optB88-vdW//rev-vdW-DF2 gives PtCp adsorbed on Si-terminated PtSi(011) (axes b < a < c) (remark: the same calculation in rev-vdW-DF2 missed its lab check) an E_form (ref. Pt(s), CH4(g), H2(g)) of 4.91 eV.

HSE06 on r2SCAN geometries predicts that an In atom (bonded to 5 O; 3.33 Å from the defect) (the higher in coupling of 2 such) at an O vacancy holding one H (charge -1; as H on metal; the missing O was bonded to 2 In, 1 Ga and 1 Zn; nearest metals In at 2.0 Å, Zn at 2.0 Å, Ga at 2.5 Å, In at 2.6 Å and Zn at 3.1 Å) in amorphous In-Ga-Zn-O (In:Ga:Zn = 1:3:6) (remark: such values missed their lab check, which had only other elements; a learned potential made the glass; the structure isn't a minimum in HSE06; metals trap two of the electrons, and in HSE06 such forms are almost never as stable as charge +1; includes a lasting rearrangement of the glass) has a quadrupole coupling constant C_Q of ¹¹⁵In of 242 MHz.

scalar-relativistic r2SCAN predicts that the sodium–ruthenium neutral-atom pair in isolation (lowest potential curve found, separated-atom asymptote set to zero) (remark: not checked against measurements) has an interatomic potential at 1.8 Å of 2.556 eV, an interatomic potential at 2 Å of 0.628 eV, an interatomic potential at 2.2 Å of -0.379 eV and an interatomic potential at 2.4 Å of -0.874 eV.

PBE0-D3(BJ) on r2SCAN+rVV10 geometries predicts that the reaction Al-O + HF → Al-F + H-O of one molecule with one Al-O bond in HfAl2O5 glass (bond selected as typical, Al–O distance 1.84 Å, first shell of 6 O for the attacked Al and 3 Al for the leaving O, Al–O–Al angles involving the bond 98°, 105°) (remark: a learned potential made the glass; the molecule splits at another bond first; the attacked bond doesn't fully break) has a calculated Eg(Γ) of the product cell of 6.64 eV.

HSE06 gives As-site Si in cubic BAs (#216) (lowest formation energy configuration for each q) (remark: not checked against measurements) a formation energy relative to the unstrained crystal at -1.5% hydrostatic volume strain, charge -1, Fermi energy at the valence band edge of -29 meV, a formation energy relative to the unstrained crystal at +1.5% hydrostatic volume strain, charge -1, Fermi energy at the valence band edge of 27 meV, a strain-induced shift in formation energy under -2% in-plane biaxial strain on (001), q = -1, EF = E_VBM of -171 meV, a strain-induced shift in formation energy under +2% in-plane biaxial strain on (001), q = -1, EF = E_VBM of -142 meV, a formation energy change ΔE_form at the VBM for defect charge -1 (uniaxial stress ∥ [110], -1% strain) of -85 meV and a formation energy change ΔE_form at the VBM for defect charge -1 (uniaxial stress ∥ [110], +1% strain) of -35 meV.

transition-state theory on RPBE with PBEsol's prefactor predicts that a single Ru adatom at an A step (with a square microfacet) of Pt(111) (remark: the same calculation in r2SCAN+rVV10 missed its lab check on barriers; the adatom is metastable, as it's lower once it enters or rearranges the surface) has a single-path hop rate of a step-attached adatom along the step foot at 25 °C of 0.023 s⁻¹, a single-path hop rate of a step-attached adatom along the step foot at 100 °C of 18 s⁻¹, a single-path hop rate of a step-attached adatom along the step foot at 250 °C of 35000 s⁻¹ and a single-path hop rate of a step-attached adatom along the step foot at 400 °C of 2.4e+06 s⁻¹.

RPBE ΔSCF on r2SCAN+rVV10 geometries gives an F atom (bonded to 3 Ru of the surface; one of 3 alike) of reacted SF6 (split into F3S (on Ru) and 3 × F (on Ru)) on bare Ru(0001) surface (at a coverage of 0.99/nm²) (remark: its lab check passed, but had no case like this; other products may be lower) a F 1s core-level binding energy relative to EF (calibrated against one experimental peak) of 683.15 eV.

vdW-DF2 predicts that TMG on clean Pd(111) (coverage 0.95 per nm², reacted: split into GaCH3 (on Pd) and 2 × CH3 (on Pd), 2 Ga-C bonds opened) (remark: the same calculation in r2SCAN+rVV10 missed its lab check) has an adsorption energy of the reacted state relative to the gas-phase molecule (negative if exothermic) of -1.98 eV.